DFT results

amorphous HfO2 with 6.7 OH per nm², full inhibitor layer of p-toluidine (bound by toluidine + OH* → C7H8N* + H2O), 1.19 nm² cell, 4.2 molecules per nm²; optB88-vdW//r²SCAN+rVV10 (remark: r2SCAN+rVV10 missed its lab check on layers' densities and losses; one patch of a glass that a learned potential made; the full layer is unfavourable at 200 °C and 100 Pa); average reaction energy per molecule 0.16 eV
clean c-TaN(100), distorted, full inhibitor layer of aniline (bound by aniline → C6H6N* + ½ H2), 1.54 nm² supercell, coverage of 3.9 molecules/nm²; rev-vdW-DF2//r²SCAN+rVV10 (remark: r2SCAN+rVV10 missed its lab check on layers' densities and losses; its electronic state is in doubt); average reaction energy per molecule -1.71 eV